DFT results

Task: estimate the DFT-PBEsol result for Cd6S3SeTe2 in C2/m.
Answer: average of the 6 shortest interatomic distances from the Cd site 2.828 angstrom